According to r²SCAN+rVV10, the (10-10)-plane 180° domain wall of wz-Al0.250In0.750N (IDB* zigzag wall, one random alloy configuration, 216-site supercell) has a mean In bond length inside a domain of 2.150 Å, a mean Al bond length inside a domain of 1.925 Å, an average length of the bonds formed by In at the domain boundary of 2.146 Å and an average length of the bonds formed by Al at the domain boundary of 1.917 Å.

At the r²SCAN+rVV10 level, the (21-30)-plane 180° domain wall of wz-InN (IDB* wall with one kink per 2.5 unit cells, moving by kink propagation, +2% biaxial strain in the basal plane) (remark: one structure has almost no gap) shows a mean In bond length inside a domain of 2.176 Å, an average length of the bonds formed by In at the domain boundary of 2.175 Å and an average In bond length at the saddle point of domain-wall motion of 2.184 Å.